HSE06 on r²SCAN+rVV10 geometries gives polar orthorhombic ZrO2 (space group Pca2_1) with 6.25% of the cations replaced by Y and 6.25% by Nb (stress-free, one quasi-random Zr28Y2Nb2O64 cell, lowest unconstrained path found for polarization reversal in 32 formula units) (remark: not checked against measurements; its saddle is one of uniform reversal) a switching barrier of 25.7 meV per formula unit.
HSE06 on r²SCAN+rVV10 geometries predicts that polar orthorhombic (Pca21) HfO2 with Mg on 3.12% of the cation sites and compensating vacancies on 1.56% of the O sites ((001) film at -1% biaxial strain, one quasi-random Hf31MgO63 cell, lowest unconstrained path found for polarization reversal in 32 formula units) (remark: not checked against measurements; the path passes a structure below both polar states) has a switching barrier of 34.1 meV per formula unit.
LDA predicts that Hf0.5Zr0.5O2 (polar orthorhombic Pca2₁) doped with Nd on 12.5% of the cation sublattice and charge-balanced by vacancies on 3.12% of O sites (stress-free, one quasi-random Hf14Zr14Nd4O62 cell, lowest unconstrained path found for polarization reversal in 32 formula units) (remark: not checked against measurements) has a switching barrier of 61.3 meV per formula unit.
LDA predicts that La,Ti-codoped polar orthorhombic (Pca2_1) ZrO2 with La on 6.25% and Ti on 3.12% of the cation sites and compensating vacancies on 1.56% of the O sites (stress-free, one quasi-random Zr29La2TiO63 cell, lowest unconstrained path found for polarization reversal in 32 formula units) (remark: not checked against measurements) has a switching barrier of 10.4 meV per formula unit.
r²SCAN gives wurtzite GaN with Sc on 50% of the cation sites ((0001) film at +2% biaxial strain, one quasi-random Ga24Sc24N48 cell, uniform polarization reversal through the layered hexagonal structure) (remark: not checked against measurements) a switching barrier of 103.4 meV per formula unit and an energy of the reversed state relative to the start, with the dopants left in place of 2.2 meV per formula unit.
r²SCAN+rVV10 gives wurtzite Al0.75Sc0.25N with Lu on 8.33% of the cation sites (stress-free, one quasi-random Al32Sc12Lu4N48 cell, uniform polarization reversal through the layered hexagonal structure) (remark: not checked against measurements) a switching barrier of 110.1 meV per formula unit, an energy of the reversed state relative to the start, with the dopants left in place of 12.6 meV per formula unit and a spontaneous polarization (half the charge switched along c) of 109.7 μC/cm².
HSE06 on r²SCAN+rVV10 geometries gives Hf0.5Zr0.5O2 (polar orthorhombic Pca2₁) doped with Ca on 3.12% of the cation sublattice and charge-balanced by vacancies on 1.56% of O sites ((001) film at +1% biaxial strain, one quasi-random Zr16Hf15CaO63 cell, uniform polarization reversal with oxygen crossing the cation planes, through Pbcm) (remark: not checked against measurements) a switching barrier of 184.8 meV per formula unit.
r²SCAN predicts that Hf0.5Zr0.5O2:(Sc,F) in the polar Pca2₁ phase, 6.25% cation-site Sc and 3.12% anion-site F (stress-free, one quasi-random Hf15Zr15Sc2O62F2 cell, uniform polarization reversal through the tetragonal structure) (remark: not checked against measurements) has a switching barrier of 70.6 meV per formula unit, an energy of the reversed state relative to the start, with the dopants left in place of 8.6 meV per formula unit and a spontaneous polarization (half the charge switched along c) of 49.5 μC/cm².
LDA predicts that wurtzite-type GaN with dysprosium substituted on 8.33% of the cation sites (stress-free, one quasi-random Ga44Dy4N48 cell, uniform polarization reversal through the layered hexagonal structure) (remark: not checked against measurements) has a switching barrier of 410.2 meV per formula unit, an energy of the reversed state relative to the start, with the dopants left in place of 0.3 meV per formula unit and a spontaneous polarization (half the charge switched along c) of 129.9 μC/cm².
LDA predicts that wurtzite-type GaN with boron substituted on 4.17% of the cation sites ((0001) film at +2% biaxial strain, one quasi-random Ga46B2N48 cell, lowest unconstrained path found for polarization reversal in 48 formula units) (remark: not checked against measurements) has a switching barrier of 105.9 meV per formula unit.
r²SCAN+rVV10 predicts that polar orthorhombic (Pca21) Hf0.5Zr0.5O2 with Y on 6.25% of the cation sites, Ga on 6.25% of the cation sites and compensating vacancies on 3.12% of the O sites (stress-free, one quasi-random Hf14Zr14Y2Ga2O62 cell, uniform polarization reversal with oxygen crossing the cation planes, through Pbcm) (remark: not checked against measurements) has a switching barrier of 145.3 meV per formula unit, an energy of the reversed state relative to the start, with the dopants left in place of 48.9 meV per formula unit and a spontaneous polarization (half the charge switched along c) of 71.2 μC/cm².
LDA gives wurtzite GaN with B on 6.25% of the cation sites (stress-free, one quasi-random Ga45B3N48 cell, lowest unconstrained path found for polarization reversal in 48 formula units) (remark: not checked against measurements) a switching barrier of 120.9 meV per formula unit.
r²SCAN gives ZrO2 (polar orthorhombic Pca2₁) doped with Ca on 6.25% of the cation sublattice and charge-balanced by vacancies on 3.12% of O sites (stress-free, one quasi-random Zr30Ca2O62 cell, lowest unconstrained path found for polarization reversal in 32 formula units) (remark: not checked against measurements; the polar phase is strongly distorted) a switching barrier of 19.6 meV per formula unit.
r²SCAN predicts that wurtzite Al0.75Sc0.25N with Lu on 2.08% of the cation sites (stress-free, one quasi-random Al35Sc12LuN48 cell, lowest unconstrained path found for polarization reversal in 48 formula units) (remark: not checked against measurements) has a switching barrier of 72.4 meV per formula unit.
LDA gives polar orthorhombic HfO2 (space group Pca2_1) with 6.25% of the cations replaced by Gd and 6.25% by Ta (stress-free, one quasi-random Hf28Gd2Ta2O64 cell, uniform polarization reversal with the polar and spacer layers swapping roles) (remark: not checked against measurements; another path to the same state is lower) a switching barrier of 123.9 meV per formula unit.
r²SCAN gives HfO2 (polar orthorhombic Pca2₁) doped with Nd on 6.25% of the cation sublattice and charge-balanced by vacancies on 1.56% of O sites (stress-free, one quasi-random Hf30Nd2O63 cell, uniform polarization reversal with oxygen crossing the cation planes, through Pbcm) (remark: not checked against measurements) a switching barrier of 166.2 meV per formula unit, an energy of the reversed state relative to the start, with the dopants left in place of 5.2 meV per formula unit and a spontaneous polarization (half the charge switched along c) of 67.9 μC/cm².
HSE06 on r²SCAN+rVV10 geometries predicts that wurtzite-type AlN with indium substituted on 33.3% of the cation sites ((0001) film at +3% biaxial strain, one quasi-random Al32In16N48 cell, lowest unconstrained path found for polarization reversal in 48 formula units) (remark: not checked against measurements) has a switching barrier of 79.1 meV per formula unit.
r²SCAN predicts that wurtzite-type Al0.67Sc0.33N with lanthanum substituted on 16.7% of the cation sites ((0001) film at 0% biaxial strain, one quasi-random Al24Sc16La8N48 cell, lowest unconstrained path found for polarization reversal in 48 formula units) (remark: not checked against measurements) has a switching barrier of 33.0 meV per formula unit.
LDA gives polar orthorhombic ZrO2 (space group Pca2_1) with 3.12% of the cations replaced by Gd and 3.12% by Nb (stress-free, one quasi-random Zr30GdNbO64 cell, uniform polarization reversal through the tetragonal structure) (remark: not checked against measurements) a switching barrier of 34.7 meV per formula unit, an energy of the reversed state relative to the start, with the dopants left in place of -2.2 meV per formula unit and a spontaneous polarization (half the charge switched along c) of 56.2 μC/cm².
PBEsol gives La,Ti-codoped polar orthorhombic (Pca2_1) Hf0.5Zr0.5O2 with La on 6.25% and Ti on 3.12% of the cation sites and compensating vacancies on 1.56% of the O sites (stress-free, one quasi-random Zr15Hf14La2TiO63 cell, uniform polarization reversal through the tetragonal structure) (remark: not checked against measurements) a switching barrier of 30.7 meV per formula unit, an energy of the reversed state relative to the start, with the dopants left in place of 7.0 meV per formula unit and a spontaneous polarization (half the charge switched along c) of 47.7 μC/cm².
LDA gives wurtzite-type GaN with scandium substituted on 33.3% of the cation sites ((0001) film at +3% biaxial strain, one quasi-random Ga32Sc16N48 cell, uniform polarization reversal through the layered hexagonal structure) (remark: not checked against measurements) a switching barrier of 159.6 meV per formula unit and an energy of the reversed state relative to the start, with the dopants left in place of 0.8 meV per formula unit.
PBEsol gives Gd,Ga-codoped polar orthorhombic (Pca2_1) Hf0.5Zr0.5O2 with Gd on 3.12% and Ga on 3.12% of the cation sites and compensating vacancies on 1.56% of the O sites (stress-free, one quasi-random Hf15Zr15GdGaO63 cell, lowest unconstrained path found for polarization reversal in 32 formula units) (remark: not checked against measurements) a switching barrier of 31.3 meV per formula unit.
LDA predicts that polar orthorhombic ZrO2 (space group Pca2_1) with 12.5% of the cations replaced by Lu and 12.5% by Nb (stress-free, one quasi-random Zr24Lu4Nb4O64 cell, uniform polarization reversal through the tetragonal structure) (remark: not checked against measurements) has a switching barrier of 34.3 meV per formula unit, an energy of the reversed state relative to the start, with the dopants left in place of -1.1 meV per formula unit and a spontaneous polarization (half the charge switched along c) of 57.0 μC/cm².
PBEsol gives wurtzite AlN with silicon substituted on 12.5% of cation sites and a compensating cation-vacancy concentration of 4.17% of cation sites (stress-free, one quasi-random Al40Si6N48 cell, lowest unconstrained path found for polarization reversal in 48 formula units) (remark: not checked against measurements) a switching barrier of 80.0 meV per formula unit.